r²SCAN run on SiIBr3 (R3m, no. 160) finished: principal component of the electric field gradient at the iodine nucleus = 83.27 10²¹ V/m², ηQ(I) = 0.00, highest ¹²⁷I nuclear quadrupole resonance (NQR) frequency = 415.6 MHz
r²SCAN+rVV10 run on HI (C2/c) finished: principal component of the electric field gradient at the iodine nucleus = 90.02 10²¹ V/m², ηQ(I) = 0.19, highest ¹²⁷I nuclear quadrupole resonance (NQR) frequency = 446.0 MHz
r²SCAN+rVV10 run on XeIBr (P2_1/c, no. 14) finished: principal component of the electric field gradient at the iodine nucleus = 167.06 10²¹ V/m², ηQ(I) = 0.11, highest ¹²⁷I nuclear quadrupole resonance (NQR) frequency = 831.8 MHz
r²SCAN run on TeIBr (Pnma, no. 62) finished: principal component of the electric field gradient at the iodine nucleus = 102.61 10²¹ V/m², ηQ(I) = 0.01, highest ¹²⁷I nuclear quadrupole resonance (NQR) frequency = 512.1 MHz
r²SCAN+D4 run on SbIO2F4 (C2, no. 5) finished: principal component of the electric field gradient at the iodine nucleus = -192.05 10²¹ V/m², ηQ(I) = 0.23, highest ¹²⁷I nuclear quadrupole resonance (NQR) frequency = 948.5 MHz
r²SCAN+D4 with spin-orbit coupling run on AsIO2F4 (C2), element: I finished: principal component of the electric field gradient at the iodine nucleus = -189.78 10²¹ V/m², ηQ(I) = 0.24, ¹²⁷I nuclear quadrupole coupling constant = 3157.2 MHz, highest ¹²⁷I nuclear quadrupole resonance (NQR) frequency = 936.9 MHz
r²SCAN+rVV10 run on HIO (Pnma, no. 62) finished: principal component of the electric field gradient at the iodine nucleus = 205.00 10²¹ V/m², ηQ(I) = 0.02, highest ¹²⁷I nuclear quadrupole resonance (NQR) frequency = 1023.1 MHz
r²SCAN run on GaIBr2Cl2 (P2/c, no. 13) finished: principal component of the electric field gradient at the iodine nucleus = 199.67 10²¹ V/m², ηQ(I) = 0.03, highest ¹²⁷I nuclear quadrupole resonance (NQR) frequency = 996.3 MHz
r²SCAN+rVV10 run on InI2Cl (I4/mmm, no. 139) finished: principal component of the electric field gradient at the iodine nucleus = 87.84 10²¹ V/m², ηQ(I) = 0.00, highest ¹²⁷I nuclear quadrupole resonance (NQR) frequency = 438.4 MHz
r²SCAN+D4 run on AgICl2 (C2/m, no. 12) finished: principal component of the electric field gradient at the iodine nucleus = 191.93 10²¹ V/m², ηQ(I) = 0.02, highest ¹²⁷I nuclear quadrupole resonance (NQR) frequency = 957.8 MHz
r²SCAN+rVV10 run on IBrCl (P2_1/c, no. 14) finished: principal component of the electric field gradient at the iodine nucleus = 184.68 10²¹ V/m², ηQ(I) = 0.08, highest ¹²⁷I nuclear quadrupole resonance (NQR) frequency = 920.6 MHz
r²SCAN+D4 run on TeICl (P2_1/m, no. 11) finished: principal component of the electric field gradient at the iodine nucleus = 105.79 10²¹ V/m², ηQ(I) = 0.03, highest ¹²⁷I nuclear quadrupole resonance (NQR) frequency = 527.9 MHz
r²SCAN+D4 run on AgICl4 (I4/mcm, no. 140) finished: principal component of the electric field gradient at the iodine nucleus = -179.88 10²¹ V/m², ηQ(I) = 0.03, highest ¹²⁷I nuclear quadrupole resonance (NQR) frequency = 897.6 MHz
r²SCAN+D4 run on AgIF4 (I4/mcm, no. 140) finished: principal component of the electric field gradient at the iodine nucleus = -232.24 10²¹ V/m², ηQ(I) = 0.01, highest ¹²⁷I nuclear quadrupole resonance (NQR) frequency = 1159.0 MHz
r²SCAN+D4 run on WO2I2 (Imm2) finished: principal component of the electric field gradient at the iodine nucleus = 32.84 10²¹ V/m², ηQ(I) = 0.21, highest ¹²⁷I nuclear quadrupole resonance (NQR) frequency = 162.4 MHz
r²SCAN+rVV10 run on aluminium iodide (AlI3) (Pnma, no. 62) finished: principal component of the electric field gradient at the iodine nucleus = 52.16 10²¹ V/m², ηQ(I) = 0.04, highest ¹²⁷I nuclear quadrupole resonance (NQR) frequency = 260.2 MHz
r²SCAN+D4 run on Ga2ICl7 (C2, no. 5) finished: principal component of the electric field gradient at the iodine nucleus = 206.82 10²¹ V/m², ηQ(I) = 0.01, highest ¹²⁷I nuclear quadrupole resonance (NQR) frequency = 1032.2 MHz
r²SCAN+rVV10 run on InI2F (P63/mmc) finished: principal component of the electric field gradient at the iodine nucleus = 86.06 10²¹ V/m², ηQ(I) = 0.00, highest ¹²⁷I nuclear quadrupole resonance (NQR) frequency = 429.5 MHz
r²SCAN run on vacancy-ordered double perovskite cesium hexaiodostannate finished: principal component of the electric field gradient at the iodine nucleus = 57.35 10²¹ V/m², ηQ(I) = 0.00, highest ¹²⁷I nuclear quadrupole resonance (NQR) frequency = 286.2 MHz
r²SCAN+D4 run on beta-tellurium monoiodide (C2/m, no. 12) finished: principal component of the electric field gradient at the iodine nucleus = 99.37 10²¹ V/m², ηQ(I) = 0.01, highest ¹²⁷I nuclear quadrupole resonance (NQR) frequency = 495.9 MHz
r²SCAN+D4 run on H3IO3·H2O (P2_1, no. 4) finished: principal component of the electric field gradient at the iodine nucleus = -174.81 10²¹ V/m², ηQ(I) = 0.15, highest ¹²⁷I nuclear quadrupole resonance (NQR) frequency = 868.6 MHz
r²SCAN+rVV10 run on InI3 (P21/c) finished: principal component of the electric field gradient at the iodine nucleus = 69.86 10²¹ V/m², ηQ(I) = 0.00, highest ¹²⁷I nuclear quadrupole resonance (NQR) frequency = 348.6 MHz